Simulation summary

Q: What does DFT (PBE) give for B1 Ga1 P2 (space group No. 160)?
A: The compression modulus is 104 GPa.